DFT results

With DFT-PBEsol, we obtain for SrAgIn [Imm2] (-2.25% biaxial strain in the (001) plane, other dimensions held) a lowest optical phonon at the zone centre (negative if imaginary) of 70.04 cm⁻¹.
Calculations on Cu4AlGaS6 [Cm] with DFT-PBEsol yield a lowest optical phonon at the zone centre (negative if imaginary) of 70.26 cm⁻¹.